Calculated properties

With rev-vdW-DF2, we obtain for the reaction NHN* → N2* + H* on Rh(111) (remark: this method missed its lab check; the saddle is mainly another motion than the bond's breaking) a barrier height from the adsorbed reactant to the transition state of 0.67 eV.
With r²SCAN, we obtain for the Shockley partial with its Burgers vector at 30° to the dislocation line in zinc(II) selenide (space group F4̄3m) (slip vector 1/6⟨112⟩ on (111), dislocation line ∥ ⟨110⟩, minimum-energy core of those found, 19 Å between the two cores of the dipole) (remark: not checked against measurements) a most acute bond angle at the selenium core of 85 degrees, a maximum bond angle at the Se core of 134 degrees, a min. ΔV_Voronoi/V_bulk, Se core of -2.4 % and a maximum Voronoi volumetric strain of an atom at the Se core, relative to bulk of 8.7 %.
With r²SCAN, we obtain for an O atom (bonded to 2 In, 1 Ga and 1 Zn; 3.68 Å from the defect) at an O vacancy (charge +2; the missing O was bonded to 1 In and 2 Ga; nearest metals Ga at 1.6 Å, Ga at 2.1 Å, In at 2.3 Å, In at 3.3 Å and Zn at 3.6 Å) in a-InGaZnO₄ cooled at a rate of 270 × 10¹² K/s (remark: such values missed their lab check; a learned potential made the glass; includes a lasting rearrangement of the glass) an oxygen-17 quadrupolar coupling C_Q of 2.23 MHz and a quadrupole asymmetry parameter η of 0.55.
With scalar-relativistic r²SCAN, we obtain for the isolated neutral Li–Ne diatomic system (lowest-energy electronic state found) a highest occupied molecular orbital energy at a separation of 2 Å of -2.97 eV, a highest occupied molecular orbital energy at a separation of 2.2 Å of -3.02 eV, a highest occupied molecular orbital energy at a separation of 2.4 Å of -3.07 eV, a highest occupied molecular orbital energy at a separation of 2.6 Å of -3.11 eV and a highest occupied molecular orbital energy at a separation of 2.8 Å of -3.15 eV.
With r²SCAN+rVV10, we obtain for Pt on free-standing pristine graphene under +2% biaxial strain (tensile) (remark: not checked against measurements; assumes that the spin changes freely) a penetration barrier through the sheet from the landing site of 8.76 eV.
Calculations on La₂Te₅ (space group Cmcm) (r²SCAN meta-GGA geometry, axes labelled b, c, a from longest to shortest) with r²SCAN + spin-orbit coupling (remark: without dispersion, so weakly bound layers or chains may lie too far apart) yield a ballistic-limit conductance per cross-sectional area, current crossing the (001) plane of 0.401 ×10¹⁵ S/m², a ballistic-limit conductance per cross-sectional area, current crossing the (100) plane of 0.401 ×10¹⁵ S/m², a ballistic-limit conductance per cross-sectional area, current crossing the (010) plane of 0.00211 ×10¹⁵ S/m², a ballistic-limit conductance per cross-sectional area, current crossing the (110) plane of 0.399 ×10¹⁵ S/m², a ballistic-limit conductance per cross-sectional area, current crossing the (101) plane of 0.335 ×10¹⁵ S/m² and a ballistic-limit conductance per cross-sectional area, current crossing the (011) plane of 0.399 ×10¹⁵ S/m².
Calculations on hydrolysis of the Si–N bond in the silicon nitride cluster model Si(OH)₃-NH₂ by water in aqueous solution (alternative associative route rather than the lowest found, in neat water with 3 additional explicit waters) with PBE0-D3(BJ)/SMD//B3LYP-D4 (remark: this method missed its lab check; ωB97M-V's Si-N barriers are far below those from measured etch rates) yield a Δ‡G at 25 °C (greatest increase from the reactants or any preceding local minimum) of 51.6 kJ mol⁻¹.
Calculations on CH₂CHCHC/MoSi₂(110) (tetragonal phase, Mo/Si-terminated) with optB88-vdW//rev-vdW-DF2 (remark: the same calculation in rev-vdW-DF2 missed its lab check) yield a formation energy with CH₄(g) and H₂(g) as reference states of 3.45 eV.
With HSE06 ΔSCF, we obtain for the mean line of the regular Si atoms inside the amorphous SiO2 in a stack of model of the nitrided Si(110)–SiO₂ interface (remark: one small model of the interface; includes this model's interface dipole) a Si 2p XPS peak position in binding energy (Si VBM at zero, calibrated to one measured peak) of 103.03 eV.
With HSE, we obtain for threefold-coordinated Si atom bonded to two N and one O, close to the Si₄O₅N₂/Si(001) interface (1.9 Å into the amorphous Si4O5N2 from interface 1, total charge 0, reaction: Si-H + NH3 → Si-NH2 + H2) (remark: one path at one site in one model; a route with other bond changes is lower; an end point may not be fully relaxed; more than one step, with one saddle converged; not checked against measurements) a transition-state energy ETS referenced to the isolated neutral passivated dangling bond and NH₃(g) of 2.38 eV.
With r²SCAN, we obtain for C segregated to the Σ75 (3 4̄ 0)/(2 1̄1 10) asymmetric grain boundary (52.2°) in fcc Cu (lowest arrangement found, 4.17 solute atoms per nm²) (remark: the solute changed the boundary's structure; a lower structure may exist) a shortest carbon-copper distance of 1.97 angstrom, a mean Bader charge QB per C impurity atom of -0.66 e and an average volume of Voronoi cells centered on C solute atoms of 7.7 Å^3.
Calculations on Si–H oxidation in SiH(GeH₃)F–H (SiGe model cluster) by HO₂⁻(aq) (1 M etchant, +3 explicit H2O, multi-step oxidation) with ωB97M-V/SMD//B3LYP-D4 (remark: this method missed its lab check; probably too high, as this functional overestimates saddles with a long O-O bond) yield an electronic energy of the second transition state relative to the separated reactants (H-O forms, Si-H breaks, O-O breaks and H transfer) of -15.8 kJ/mol.
With r²SCAN+rVV10, we obtain for the band of the antisymmetric C-H stretch of CH2 bonded to C and Zn (one mode per cell) at the reacting site after the step O-H* + ZnEt2 → O-ZnEt* + C2H6 on hydroxylated (1̄11) surface of monoclinic HfO₂ with 2.3 terminal OH/nm² and 2.3 bridging OH/nm² (1.3 nm² supercell) (remark: such values missed their lab check in r2SCAN+rVV10; the product may have lower forms) a harmonic wavenumber of 3067 1/cm, an anharmonic frequency (Morse estimate) of 2934 1/cm and a harmonic wavenumber with deuterium substituted for hydrogen of 2269 1/cm.
Calculations on the transition state of the gas-phase oxidative addition Ir(EtCp) + CH3OH → IrH(CH3O)(EtCp) (via the spin-triplet route) with ωB97X-D3(BJ) yield an imaginary-mode wavenumber (magnitude) of 1327 1/cm, a Hirshfeld charge of the first reactant fragment of 0.05 e and an excess of spin-up over spin-down electrons on the first reactant's atoms of 1.69.
Calculations on hydrolysis of the Si–N bond in the silicon nitride cluster model Si(OH)₂F-NHSiH₃ by water in aqueous solution (associative pathway in pure water, 3 extra explicit H2O) with ωB97M-V/SMD//B3LYP-D4 (remark: this method missed its lab check; ωB97M-V's Si-N barriers are far below those from measured etch rates) yield a contribution of the gas-phase electronic energy to Δ‡G at T = 25 °C of -3.5 kJ mol⁻¹, an implicit solvation contribution to the free energy barrier at 25 °C of 2.1 kJ mol⁻¹, a contribution of the zero-point energy change to the free energy of activation at 25 °C of 8.8 kJ mol⁻¹, a thermal enthalpy contribution to the Gibbs free energy of activation at 25 °C of -6.8 kJ mol⁻¹ and an entropic contribution (−TΔS‡) to the Gibbs free energy of activation at 25 °C of 58.8 kJ mol⁻¹.
Calculations on HCl on β-Si₃N₄(0001) with 6.0 Cl and 6.0 NH per nm² (coverage 0.67 × 10¹⁴ cm⁻², molecular state) with r²SCAN+rVV10 yield a shortest Cl-H···Cl hydrogen bond length, from the adsorbate's H to the acceptor of 2.53 angstrom and a largest change in Cl–H bond distance upon adsorption of 0.007 angstrom.
With ωB97M-V//ωB97X-D3(BJ), we obtain for gaseous ZnCl(Me-amd) (name: chloro(N,N'-dimethylacetamidinato)zinc) an E(cation, optimized) − E(cation, neutral geometry) of -0.17 eV.
Calculations on the reaction W(C6H6)2* + O* → W(cyclo[CCHCHCHCHCH])(C6H6)* + OH* on W(110) with rev-vdW-DF2 yield a d(C–H) at the transition state for the bond being cleaved of 1.45 angstrom, a hydrogen-oxygen distance in the activated complex (bond being formed) of 1.18 angstrom, an imaginary frequency of the transition state (magnitude, rigid slab) of 1314 1/cm, a total net Bader charge of the adsorbed species in the TS geometry of -1.62 e and a ΔZPE‡ (forward) of -0.12 eV.
With r²SCAN, we obtain for oxygen interstitial migration in iridium monosilicide (space group Pnma) (highest-energy transition state of 3D migration, O with 1 Si and 1 Ir neighbors, host Si off-site) an energy ħω of the lower of the two O modes transverse to the diffusion path (frozen lattice) of 17 meV and a ħω of O (stiffer of two modes perpendicular to the path, fixed host) of 111 meV.
Calculations on the reaction HfCl4 → HfCl3* + Cl* at a full inhibitor layer of (dimethylamino)trimethylsilane (bound by SiMe3(NMe2) → SiC5H14N* + ½ H2; 1.9 per nm²) on Ru (0001), bare (1.57 nm² surface unit cell) with optB88-vdW//r²SCAN+rVV10 (remark: not checked against measurements; the inhibitors move aside, over an unknown barrier; the top may be a constrained point on the way into the layer) yield an ETS relative to the separated reactants of 0.33 eV and a change in transition-state energy due to the inhibitor (inhibited − uninhibited, most favorable site on each) of 2.57 eV.
Calculations on solid Zn(tmeda)(C3H9SiTe)2 (C3H9SiTe has SMILES C[Si](C)(C)[Te-]) (molecular solid, space group P21/c, 4 f.u. per primitive cell, ordered approximation to the disordered crystal) with rev-vdW-DF2 (remark: this method missed its lab check on differences between like compounds; this functional's sublimation energies depend on the pseudopotentials) yield an electronic sublimation energy (no vibrational corrections) of 141.6 kJ mol⁻¹, a latent heat of sublimation at 298 K, estimated by subtracting 2RT from the static energy of 136.6 kJ mol⁻¹, a crystal dissociation energy into unrelaxed monomers of 147.2 kJ mol⁻¹ and an energy change upon gas-phase geometry optimization of a molecule extracted from the crystal of -5.7 kJ mol⁻¹.
With harmonic transition-state theory on RPBE//rev-vdW-DF2, we obtain for the reaction Al(C2H5)3* → Al(C2H5)2* + C2H5* on Al-terminated RuAl(100) precovered with 4.7 C2H5 per nm² (1.07 nm² cell) (remark: the barrier may be too high, as the path starts above the reactants' lowest state; the layer rearranges into a higher form than its reference, and a lower one may exist; may be too fast, as any rise to the separated fragments isn't counted) a log10 of the reactive uptake coefficient at 300 °C, excluding site blocking by the layer of -39.6.
With r²SCAN, we obtain for an O vacancy holding one H (charge 0; as H on metal; the missing O was bonded to 1 Ga and 3 Zn; nearest metals Zn at 1.5 Å, Ga at 2.1 Å, Zn at 2.6 Å, Zn at 3.1 Å and Ga at 3.2 Å) in amorphous multicomponent oxide with In, Ga and Zn cations in a mole ratio of 1:3:6 (remark: not checked against measurements; a learned potential made the glass; this form is never the stable one in HSE06) a standard deviation of the full EPR spectrum due to In, Ga and H hyperfine splittings of 63.1 mT, a standard deviation of the full EPR spectrum due to In, Ga and H hyperfine splittings excluding the largest-contributing nucleus of 40.5 mT and a spin-density participation ratio normalised to a cell of about 150 atoms of 0.054.
With ωB97M-V//ωB97X-D3(BJ), we obtain for the gas-phase reaction RuO4 + Si(OH)2(OSiH3)2 → RuO3(OSi(OH)(OSiH3)2)(OH) (second reactant: a molecular model of a geminal silanol; surface modeled: silica) an Eckart κ(T) for the highest transition state at T = 100 °C of 1.7, an Eckart κ(T) for the highest transition state at T = 200 °C of 1.4, an Eckart κ(T) for the highest transition state at T = 300 °C of 1.3 and an Eckart κ(T) for the highest transition state at T = 400 °C of 1.2.
Calculations on an O atom (bonded to 2 In and 2 Zn; 3.82 Å from the defect) at interstitial H (charge -1; as a hydroxyl; nearest metals Zn at 2.3 Å, Zn at 2.4 Å, In at 2.7 Å, Zn at 2.7 Å and Zn at 2.8 Å) in amorphous In-Zn oxide (In:Zn = 1:3) with HSE06 on r²SCAN geometries (remark: such values missed their lab check; a learned potential made the glass; it may ionize in a larger cell; metals trap two of the electrons, and in HSE06 such forms are almost never as stable as charge +1; the sign means little, as η is near 1) yield an oxygen-17 quadrupolar coupling C_Q of -2.08 MHz.
Calculations on a Zn atom (neighbours O at 1.93, 1.94 and 2.02 Å; H at 1.56 Å; nearest metal Zn at 2.75 Å; 1.56 Å from the defect) at an O vacancy holding one H (charge -1; as H on metal; the missing O was bonded to 3 In and 1 Zn; nearest metals In at 1.8 Å, In at 2.0 Å, Zn at 2.1 Å, In at 3.2 Å and In at 3.4 Å) in amorphous In-Zn oxide (In:Zn = 2:1) with r²SCAN ΔSCF (remark: not checked against measurements; a learned potential made the glass; it may ionize in a larger cell; metals trap two of the electrons, and in HSE06 such forms are almost never as stable as charge +1; includes a lasting rearrangement of the glass; without the cell's charged background, about 0.2 eV higher per unit of positive charge) yield a XPS chemical shift ΔEb of the Zn 2p level relative to its mean in the defect-free film of 0.31 eV.
Calculations on gaseous Nb(SH)3⁺ (doublet, cation of: tris(sulfanyl)niobium) with ωB97X-D3(BJ) yield a Nb Hirshfeld charge of 0.77 e, a Hirshfeld charge per sulfanyl ligand of 0.07 e, a Hirshfeld spin density on Nb of 0.96, a lowest Hirshfeld spin population on one sulfanyl ligand of -0.01 and a highest Hirshfeld spin population on one sulfanyl ligand of 0.05.
Calculations on SiMe3(OMe) adsorbed on dried amorphous SiO2, with strained, exposed Si and 1.4 free OH per nm² (coverage 0.69 per nm², intact) with r²SCAN+rVV10 (remark: one small patch, and a learned potential made the glass; the surface is metastable, as it has a lower form) yield a distortion energy of the surface on adsorption of 1.05 eV, a distortion energy of the adsorbate, E_dist,ads of 0.28 eV, an adsorbate-slab interaction energy, excluding deformation energies of -2.86 eV and a dispersion component of the adsorption energy from the nonlocal correlation functional of -0.42 eV.
Calculations on an O atom (bonded to 4 In; 3.32 Å from the defect) at interstitial H (charge +1; as a hydroxyl; nearest metals Zn at 2.4 Å, In at 2.5 Å, Zn at 2.6 Å, In at 2.7 Å and Zn at 2.7 Å) in In-Zn-O in the amorphous phase (In:Zn at. ratio 1:1) with LAK on r²SCAN geometries (remark: such values missed their lab check; a learned potential made the glass; includes a lasting rearrangement of the glass) yield an oxygen-17 quadrupolar coupling C_Q of -1.49 MHz.
With PBE0-D3(BJ)//ωB97X-D3(BJ), we obtain for the gas-phase dissociative electron attachment e⁻ + Si(OMe)2 → Si(OMe) + OCH3⁻ (remark: not checked against measurements) a 0 K thermochemical threshold energy of 3.16 eV.
With r²SCAN, we obtain for an O atom (bonded to 2 In and 1 Ga; 2.89 Å from the defect) at an O vacancy holding two H (charge +2; as one H on metal and a hydroxyl; the missing O was bonded to 1 In and 2 Ga; nearest metals In at 1.8 Å, Ga at 1.8 Å, Ga at 2.7 Å, Ga at 2.9 Å and Ga at 3.5 Å) in In-Ga-O in the amorphous phase (In:Ga at. ratio 3:1) (remark: not checked against measurements; a learned potential made the glass; without the cell's charged background, about 0.2 eV higher per unit of positive charge; with the core hole its sign may differ) an initial-state O 1s binding energy relative to the average for oxygen in the defect-free film of -0.20 eV and an initial-state ΔBE(O 1s) vs. the same atom without the defect of 0.07 eV.
With rev-vdW-DF2, we obtain for the surface dissociation step SiCl₃F* + * → SiCl₃* + F* on Co/Si-terminated CoSi(100) (remark: this method missed its lab check; DFT didn't follow the whole path) a barrier height from the adsorbed reactant to the transition state of 0.36 eV and a transition-state energy relative to the gas-phase reactant of -0.23 eV.